First-principles data

| formula | symmetry | case | method | remark | result |
|---|---|---|---|---|---|
| anhydrite (CaSO4) | Cmcm | (100) surface, 3.5 Å film | PBEsol | - | surface energy per unit area 0.36 J/m2 |
| PAsO4 | Pnma | 2D form, 1 ML | rev-vdW-DF2 | - | cleavage energy 0.84 J/m2 |
| Co3V(100) slab | I4/mmm | 5.2 Å thick film | PBEsol | doubtful | average distance from each atom to its closest neighbor 2.426 Å; film thickness t from the outermost nuclear positions 3.540 Å; shortest interatomic distance d_min 2.412 Å |
| Ge5SSe2Te2 | Cm | - | PBEsol | - | shortest interatomic distance d_min 2.503 Å |